First-principles data

crystal  space group  theory  lightness (L*)  a* coordinate in CIELAB color space  yellowness (b*)  colour coordinate C* (CIELAB)
fcc Rb  -  DFT-r2SCAN  91  1  9  9
trigonal As2Te  P-3m1  r2SCAN+rVV10  88  0.00  -4  4
tetragonal Sr2InSi2  P4/mbm  DFT-r2SCAN  76  -4  5  6
tetragonal NiPd4  I4/mmm  DFT-r2SCAN  87  1  3  3
monoclinic ScHf2  C2/c  DFT-r2SCAN  78  -4  0.00  4
monoclinic Sr2Ag3In  Cm  DFT-r2SCAN  84  -3  4  5
monoclinic ordered Y3CSe1.5S0.5  C2/m  DFT-r2SCAN  58  -2  1  2
orthorhombic LaPd5Al2  Immm  DFT-r2SCAN  80  -1  -1  2
orthorhombic La5YIn6  Immm  DFT-r2SCAN  82  -3  1  3
Eu3Ga8  Immm  DFT-r2SCAN  78  1  1  2
orthorhombic TaCrB  Pnma  DFT-r2SCAN  78  0.00  1  1
tetragonal ZrPdGa5  P4/mmm  DFT-r2SCAN  81  2  2  3
Sr2CaPt4Zn3  P-4m2  DFT-r2SCAN  78  -1  11  11
Ba2InBi4  I4/mmm  r2SCAN+rVV10  85  3  4  5
orthorhombic Ti3Ir4Zn  Pmma  DFT-r2SCAN  78  0.00  -1  1
Sc4RuAl  F-43m  DFT-r2SCAN  80  -2  1  2